SnGeTe2 in C2/m, C2/m order by DFT (LDA) (remark: doubtful: it includes the strain energy of another functional's geometry) => energy relative to the C2 ordering 1.257 meV atom⁻¹
ordered Si1.5Ge1.5N4 in Pm, biaxially strained by -0.75% in the (001) plane by DFT-PBEsol (remark: doubtful) => hole eff. mass (directional harmonic avg.) 1.463 m_e
InGaBAs3 in P3m1 by SevenNet-l3i5 (machine-learned potential) (remark: without LO-TO splitting) => highest Γ-point phonon frequency 620 cm-1
Ca2H3PO6 in P-62m, uniaxial [0001] strain of +1.2% by DFT-PBEsol => electron effective mass m* 0.49 m_e
SnGe in F-43m by GFN1-xTB (tight binding) => volume per atom 28.3 Å³/atom
HfGe2SiO8 in Cmmm, uniaxial [010] strain of +1.2% by DFT-PBE => electron effective mass m* 0.33 m_e
Cu3FeNi2O6 in C2/m by PBE+U => net spin moment 0.58 μB per atom
GaBPSb in P3m1, +0.8% biaxial strain in the (10-10) plane by PET-MAD-S 1.6 (machine-learned potential) (remark: without LO-TO splitting) => highest Γ-point phonon frequency 661 cm-1